- monoclinic HfO2 (space group P2_1/c, no. 14), F_i defect, spin state with total moment 1 μB for defect charge 0 and 0 μB for defect charge -1, metastable form of the defect at charge 0: DD-r²SCAN (remark: the host also self-traps holes; such barriers missed their lab check, and real ones can be far lower) Marcus barrier for hole capture in charge state -1 0.00 eV